Within r2SCAN on r2SCAN+rVV10 geometries, a surface Zn atom (bonded to 4 O; 1.4 Å below the adsorbate-free surface's top heavy atom) beside intact adsorbed ZnEt2 on hydroxyl-terminated wurtzite ZnO(0001) with bridging OH at a surface density of 5.6 nm⁻² (coverage 0.92 per nm²) (remark: the slab has an unscreened polarization field; at best metastable, as a reacted form is lower; a bond of the surface opens) is found to have a Zn Bader charge (ground state) of 1.28 e and a Zn Bader charge (core-hole state, incl. hole charge) of 1.85 e.

Within r2SCAN, the Zn-vacancy pair (ZnGa–VAs) in ZB gallium arsenide (charge +2, atom: Zn with 3 As at 2.38 Å, part of the defect) is found to have a net Bader charge on Zn in the ground state of 0.52 e.